mTASK run on antiperovskite Co3InN finished: magnetic moment per atom = 0.65 Bohr magnetons per atom
r2SCAN meta-GGA run on B2NP (P-4m2), +3% (110) biaxial strain, out-of-plane dimension fixed (remark: without LO-TO splitting) finished: maximum zone-center phonon frequency (no LO-TO splitting) = 933 cm-1
mBEEF run on Ti4InSiC2 (P-6m2) (remark: doubtful: it includes the strain energy of another functional's geometry) finished: formation enthalpy = -0.79 eV per atom
TASK run on Nb-Fe compound Nb5Fe (P4/mmm), +1.6% equibiaxial strain in (001) finished: magnetic moment per atom = 0.12 Bohr magnetons per atom